InAlSeS2 (Cmc21) by r2SCAN+rVV10 => one-dimensional r.m.s. amplitude of vibration of indium atoms at 298 K 0.108 angstrom, one-dimensional r.m.s. amplitude of vibration of aluminum atoms at 298 K 0.104 angstrom, one-dimensional r.m.s. amplitude of vibration of selenium atoms at 298 K 0.102 angstrom, one-dimensional r.m.s. amplitude of vibration of sulfur atoms at 298 K 0.105 angstrom
TaCoRuGa (F-43m) by r2SCAN with spin–orbit coupling => orbital moment per Ru atom (M ∥ a) 0.004 μ_B
BiP4O12 (C2/c) by DFT (r2SCAN) => total magnetic moment per atom 0.00 μB/atom
Ca₂NiIrSn₂ (Ibam, #72) by DFT (r2SCAN) => Ni quadrupolar asymmetry parameter η_Q 0.02
amorphous Sr₀.₇Sc₀.₃O₁.₁₅ on a GaN substrate by r2SCAN with hybrid band edges (remark: a learned potential made the glass; this method failed a lab check: barrier for electrons) => conduction band offset (insulator relative to the semiconductor) 1.826 eV
copper gallium telluride (CuGaTe₂) (P3m1, #156), holes by HSE06 with spin–orbit coupling => Seebeck coefficient at 300 K and a carrier concentration of 1e+18 cm⁻³ -23 uV/K, Seebeck coefficient at 300 K and a carrier concentration of 1e+19 cm⁻³ -7 uV/K, Seebeck coefficient at 300 K and a carrier concentration of 1e+20 cm⁻³ 66 uV/K, Seebeck coefficient at 300 K and a carrier concentration of 1e+21 cm⁻³ 22 uV/K
Au3TiTe4 (P-43m) by r2SCAN+rVV10 => electric field gradient V_zz at Au -8.69 ×10²¹ V/m², Au quadrupolar asymmetry parameter η_Q 0.00, unsigned quadrupole coupling constant (QCC) of Au 115 MHz, frequency of the uppermost Au NQR line 57.5 MHz
Bi₂AuF₁₂ (P-1, #2) by r2SCAN+rVV10 => electric field gradient V_zz at Au -24.1 ×10²¹ V/m², Au quadrupolar asymmetry parameter η_Q 0.14
orthorhombic lanthanum dititanate (Cmc2₁, #36), holes by HSE06 with spin–orbit coupling => Seebeck coefficient at 900 K and a carrier concentration of 1e+18 cm⁻³ 823 uV/K, Seebeck coefficient at 900 K and a carrier concentration of 1e+19 cm⁻³ 624 uV/K, Seebeck coefficient at 900 K and a carrier concentration of 1e+20 cm⁻³ 426 uV/K, Seebeck coefficient at 900 K and a carrier concentration of 1e+21 cm⁻³ 233 uV/K
yttrium metaborate (YB₃O₆) (Ibam, #72), vanadium replacing Y, at the chemical potential limit most favorable to the defect by r2SCAN with HSE06 band edges => formation energy ΔE_f with the Fermi level at the center of the bandgap 2.14 eV
LaIrAuSn₂ (P4/nmm, #129), 193Ir Mössbauer parameters by DFT (r2SCAN) => nuclear quadrupole splitting of Ir 0.09 mm/s
VTe₃ (Cmcm, #63) by r2SCAN with spin–orbit coupling => orbital contribution to the V magnetic moment with spins oriented along [0 1 −0.48] 0.011 μ_B, orbital moment per V atom (M ∥ a) 0.014 μ_B
rhombohedral lanthanum aluminate (R-3c, #167), N–vacancy defect pair (NO–VAl) by hybrid DFT (HSE06) (remark: N_O–v_Al(+5) may not be converged; the host may rearrange around v_Al(+2); a lower state of v_Al(+2) may be missing) => complex binding energy (Fermi level at the valence band maximum, isolated defects minus complex) 6.68 eV
NiPdPt₂ (P4/mmm, #123) by r2SCAN with spin–orbit coupling => m_L(Ni) with spins along the c direction 0.019 μ_B, m_L(Pd) with spins along the c direction 0.025 μ_B, m_L(Pt) with spins along the c direction 0.088 μ_B, orbital moment per Ni atom (M ∥ a) -0.003 μ_B, orbital moment per Pd atom (M ∥ a) -0.005 μ_B, orbital moment per Pt atom (M ∥ a) 0.124 μ_B
Hf6SnBi (Pm-3) by DFT (r2SCAN) => lowest bulk plasmon energy 16.38 eV
InGaF6 (R-3), holes by HSE06 with spin–orbit coupling (remark: The holes are so heavy that they may hop rather than move in bands, which the calculation assumes) => Seebeck coefficient at 600 K and a carrier concentration of 1e+18 cm⁻³ 872 uV/K, Seebeck coefficient at 600 K and a carrier concentration of 1e+19 cm⁻³ 674 uV/K, Seebeck coefficient at 600 K and a carrier concentration of 1e+20 cm⁻³ 476 uV/K, Seebeck coefficient at 600 K and a carrier concentration of 1e+21 cm⁻³ 279 uV/K
vanadium(II) bromide (VBr₂) (P-3m1, #164) by r2SCAN with spin–orbit coupling => orbital contribution to the V magnetic moment with spins oriented along [0.45 0.91 1] -0.005 μ_B
pyrochlore lutetium stannate, Al replacing Sn (AlSn), at the chemical potential limit most favorable to the defect by r2SCAN with HSE06 band edges => formation energy ΔE_f with the Fermi level at the center of the bandgap 0.59 eV
Fe4Ni5 (Immm) by r2SCAN with spin–orbit coupling => magnetocrystalline anisotropy energy per unit volume 0.72 MJ/m³, E_MAE 0.050 meV per magnetic atom, magnetocrystalline anisotropy field μ₀H_A 1.0 T, magnetic hardness parameter 0.54, BH_max limit 608 kJ/m³
Ba₂NiOsO₆ (Fm-3m, #225) by DFT (r2SCAN) => Weiss constant θ 217 K
PdAuGa₄ (P4/mmm, #123) by DFT (r2SCAN) => electric field gradient V_zz at Au -2.95 ×10²¹ V/m², Au quadrupolar asymmetry parameter η_Q 0.00
calcium pyrotantalate (Ca₂Ta₂O₇) (C2/m, #12), W replacing Ta (WTa) by r2SCAN with HSE06 band edges (remark: further charges may be stable) => (0/+) charge transition level above the VBM 4.29 eV, (0/+) charge transition level below the CBM 1.96 eV, (-/0) charge transition level above the VBM 5.28 eV, (-/0) charge transition level below the CBM 0.97 eV, (2-/-) charge transition level above the VBM 5.76 eV, (2-/-) charge transition level below the CBM 0.49 eV
La₂AuGa₁₂ (P4/nbm, #125) by DFT (r2SCAN) => La quadrupolar asymmetry parameter η_Q 0.30, electric field gradient V_zz at Au 6.48 ×10²¹ V/m², Au quadrupolar asymmetry parameter η_Q 0.00
Co8IrS8 (Fm-3m) by DFT (r2SCAN) => universal anisotropy index A^U 0.35
La₃Ir₂Cu₂Si₄ (Immm, #71), 193Ir Mössbauer parameters by DFT (r2SCAN) => nuclear quadrupole splitting of Ir -0.83 mm/s, electric field gradient V_zz at Ir -5.26 ×10²¹ V/m², Ir quadrupolar asymmetry parameter η_Q 0.33
Ba₆Sc₂Al₄O₁₅ (P2/c, #13), N replacing O (NO), lattice site 2e (0, 0.72, 0.25), growth environment where the defect forms most readily by r2SCAN with HSE06 band edges => defect formation energy of the +1 charge state for E_F at the valence band edge 0.30 eV
lutetium niobate (LuNbO₄) (C2/m, #12), temperature: 300 K by DFT (r2SCAN) => median group velocity of heat-carrying phonons along the direction of highest thermal conductivity 2.4 km s⁻¹, median lifetime of phonons carrying heat along the best-conducting direction 2.2 ps
Be2SnSiAs4 (I-4), interstitial H by hybrid DFT (HSE06) => (-/+) charge transition level above the VBM 0.76 eV, (-/+) charge transition level below the CBM 0.55 eV
full-Heusler Fe2NbAl (Fm-3m), electrons by HSE06 with spin–orbit coupling => Seebeck coefficient at 600 K and a carrier concentration of 1e+18 cm⁻³ -498 uV/K, Seebeck coefficient at 600 K and a carrier concentration of 1e+19 cm⁻³ -303 uV/K, Seebeck coefficient at 600 K and a carrier concentration of 1e+20 cm⁻³ -131 uV/K, Seebeck coefficient at 600 K and a carrier concentration of 1e+21 cm⁻³ -42 uV/K
copper thiophosphate (Cu₃PS₄) (Pmn2₁, #31), r²SCAN-relaxed geometry by G0W0 from r2SCAN => calculated minimum vertical gap between the valence and conduction bands 2.23 eV
MgHf₂FeIr₂Al₂ (P-4m2, #115) by DFT (r2SCAN) => Al quadrupolar asymmetry parameter η_Q 0.01
MnCu₄Zn₃ (R-3m, #166) by r2SCAN with spin–orbit coupling => magnetocrystalline anisotropy energy per unit volume -0.20 MJ/m³, E_MAE -0.13 meV per magnetic atom